Simulation summary

## rhombohedral CN<sub>4</sub>Nb<sub>5</sub> (R-3m, rhombohedral)
vdW-DF3-opt2 results
ΔE<sub>f</sub>: -1.11 eV atom⁻¹

## In2Al4As5P (P3m1)
r²SCAN+D3(BJ) results
remark: doubtful: it includes the strain energy of another functional's geometry
ΔE<sub>f</sub>: -0.50 eV atom⁻¹

## cubic Ge<sub>2</sub>HfO<sub>6</sub>Sr (F-43m, cubic)
r²SCAN+rVV10 results
ΔE<sub>f</sub>: -2.48 eV atom⁻¹

## orthorhombic CaCoIrSi<sub>2</sub> (F222, orthorhombic), atomic ordering with F222 symmetry
MACE-MPA-0 (machine-learned potential) results
ΔE<sub>f</sub>: -0.78 eV atom⁻¹

## cubic carbon diselenide (Pa-3, cubic)
LDA results
remark: doubtful: it includes the strain energy of another functional's geometry
ΔE<sub>f</sub>: 0.89 eV atom⁻¹

## orthorhombic MoN<sub>2</sub>Ti (Pmm2, orthorhombic)
RPA@r²SCAN results
ΔE<sub>f</sub>: -1.09 eV atom⁻¹

## rhombohedral In<sub>4</sub>MgSSb<sub>4</sub> (R3m, rhombohedral)
r²SCAN results
ΔE<sub>f</sub>: -0.43 eV atom⁻¹

## CoCu3Al6 (P3m1)
mBEEF results
ΔE<sub>f</sub>: -0.37 eV atom⁻¹

## tetragonal Cu<sub>4</sub>MnTe<sub>4</sub> (I-42m, tetragonal)
AM05 results
remark: doubtful: it includes the strain energy of another functional's geometry
ΔE<sub>f</sub>: 0.01 eV atom⁻¹

## 2H-tantalum(IV) telluride
RPA@r²SCAN results
ΔE<sub>f</sub>: -0.42 eV atom⁻¹

## monoclinic C<sub>18</sub>H<sub>10</sub>F<sub>2</sub>N<sub>2</sub> (P2<sub>1</sub>/c, monoclinic)
r²SCAN+D3(BJ) results
ΔE<sub>f</sub>: -0.18 eV atom⁻¹

## Co3Ge2Se2 (R-3m)
GGA-PBEsol results
ΔE<sub>f</sub>: -0.16 eV atom⁻¹

## ScPt2Ga7 (I4/mmm)
AM05 results
remark: doubtful: it includes the strain energy of another functional's geometry
ΔE<sub>f</sub>: -0.57 eV atom⁻¹

## orthorhombic CuIrNbW (Pmm2, orthorhombic)
MS2 results
remark: doubtful: it includes the strain energy of another functional's geometry
ΔE<sub>f</sub>: -0.11 eV atom⁻¹

## rhombohedral As<sub>6</sub>Ga<sub>5</sub>In<sub>2</sub>P (R3m, rhombohedral)
r²SCAN results
ΔE<sub>f</sub>: -0.41 eV atom⁻¹

## tetragonal CuNiRu<sub>4</sub>Ta<sub>2</sub> (P4/mmm, tetragonal)
TM results
remark: doubtful: it includes the strain energy of another functional's geometry
ΔE<sub>f</sub>: -0.20 eV atom⁻¹

## BaCaCu8As4 (C2/m)
r²SCAN results
ΔE<sub>f</sub>: -0.39 eV atom⁻¹

## Ti2CoNiSi2 (R3m)
GGA-PBEsol results
ΔE<sub>f</sub>: -0.43 eV atom⁻¹

## rhombohedral N<sub>3</sub>Zr<sub>4</sub> (R3m, rhombohedral)
r²SCAN results
ΔE<sub>f</sub>: -1.71 eV atom⁻¹

## trigonal AlCoCu<sub>9</sub>Ni (P3m1, trigonal)
PET-OMat-S (machine-learned potential) results
ΔE<sub>f</sub>: 0.03 eV atom⁻¹

## tetragonal bismuth orthoniobate (I4<sub>1</sub>/amd, tetragonal)
LAK results
ΔE<sub>f</sub>: -2.21 eV atom⁻¹

## tetragonal Cd<sub>3</sub>LiPd<sub>18</sub>Ta<sub>2</sub> (I4mm, tetragonal)
r²SCAN results
ΔE<sub>f</sub>: -0.39 eV atom⁻¹

## rhombohedral GaY<sub>4</sub>Zn<sub>3</sub> (R-3m, rhombohedral)
mBEEF results
remark: doubtful: it includes the strain energy of another functional's geometry
ΔE<sub>f</sub>: -0.48 eV atom⁻¹

## trigonal Ga<sub>4</sub>Se<sub>7</sub>TeTl<sub>4</sub> (P3m1, trigonal)
rev-vdW-DF2 results
ΔE<sub>f</sub>: -0.28 eV atom⁻¹

## rhombohedral Cu<sub>5</sub>Ir (R32, rhombohedral)
GGA-PBEsol results
ΔE<sub>f</sub>: 0.09 eV atom⁻¹

## rhombohedral Ge<sub>4</sub>Se<sub>2</sub>SnTe<sub>3</sub> (R3m, rhombohedral)
PET-MAD-S 1.6 (machine-learned potential) results
remark: doubtful: it relaxed to a cell whose proportions differ from the given one's by over 8%
ΔE<sub>f</sub>: -0.11 eV atom⁻¹

## tetragonal Cr<sub>2</sub>CuPt<sub>9</sub> (I4/mmm, tetragonal), I4/mmm-type order, 56% pairs of dissimilar atoms
MACE-MPA-0 (machine-learned potential) results
ΔE<sub>f</sub>: -0.21 eV atom⁻¹

## trigonal CuInNi<sub>8</sub>Sn<sub>2</sub> (P3m1, trigonal)
HSE results
ΔE<sub>f</sub>: -0.07 eV atom⁻¹

## GeMg3O4 (R-3m)
RPA@r²SCAN results
ΔE<sub>f</sub>: -2.36 eV atom⁻¹

## monoclinic Cr<sub>3</sub>Mo<sub>2</sub>W<sub>6</sub> (C2/m, monoclinic)
r²SCAN results
ΔE<sub>f</sub>: 0.16 eV atom⁻¹

## rhombohedral FeNi<sub>6</sub>V<sub>6</sub> (R-3m, rhombohedral)
GGA-PBE results
ΔE<sub>f</sub>: -0.12 eV atom⁻¹

## orthorhombic AgLiSc<sub>2</sub>Se<sub>4</sub> (Ima2, orthorhombic)
LDA results
remark: doubtful: it includes the strain energy of another functional's geometry
ΔE<sub>f</sub>: -1.31 eV atom⁻¹